DFT results

| compound | space group | method | cell volume per atom [Å³ per atom] |
|---|---|---|---|
| ordered KI₀.₅Br₀.₅ | P4/mmm | PET-OMat-S (machine-learned potential) | 42.4 |